{"formula": "Rh2Ni2AsP", "sg": "P4mm", "case": "neutral As vacancy, 24-atom cell", "xc": "PBEsol", "remark": "doubtful: the average over energy may be far from the value at the Fermi level itself, and can even change the other way", "DOS near E_F (about ±0.4 eV) [states/eV per atom]": 0.784}
{"formula": "V2Ta3C5", "sg": "C2/m", "case": "point defect Ge_C (next to 3 Ta and 3 V), 1 out of 15", "xc": "r2SCAN", "DOS near E_F (about ±0.4 eV) [states/eV per atom]": 0.348}